1. RhCu5 (P4/mmm): GGA-PBEsol density of states within about 0.2 eV of the Fermi level 0.676 states/eV per atom
2. hexagonal KRbS4Sc2 (P-6m2, #187): GGA-PBEsol (remark: without LO-TO splitting) highest zone-center phonon 365 cm⁻¹
3. orthorhombic Au2CuPd6Zn3 (Cmmm, #65), at 10 GPa: GGA-PBEsol (remark: without LO-TO splitting) highest zone-center phonon 252 cm⁻¹
4. Zr3MoIr2 (Cmmm): r²SCAN density 11.65 g/cm³, mean distance to the nearest neighbour 2.847 Å, lattice constant a 4.617 Å, lattice constant b 13.84 Å, lattice constant c 3.364 Å, mean distance from the Zr site to its 8 nearest neighbours 2.855 Å
5. tetragonal HfNi6Sn (P4/mmm, #123): r²SCAN density of states within about 0.2 eV of the Fermi level 0.365 states/eV per atom
6. cubic AgCu2Ru (F-43m, #216): r²SCAN magnetic moment 0.45 μB per atom
7. orthorhombic dipotassium ditelluride (Pbam, #55): GGA-PBEsol (remark: doubtful) mean electronic relative permittivity 8.240, long-wavelength refractive index (mean over directions) 2.870
8. cubic Ni3PdZn8 (Pm-3m, #221): r²SCAN lowest optical phonon at the zone centre (negative if imaginary) 62.84 cm⁻¹
9. Pb5ZnSe6 (C2/m): HSE mean distance from the Zn site to its 6 nearest neighbours 2.786 Å
10. monoclinic PtTi2 (C2/m, #12): r²SCAN density of states within about 0.4 eV of the Fermi level 0.641 states/eV per atom
11. trigonal CdHgMn2Te4 (P3m1, #156), on the lattice of CdHgZn2Te4: AM05 calculated band gap 0.00 eV
12. titanite-type CaGe2O5 (C2/c): GGA-PBEsol formation energy -2.17 eV per atom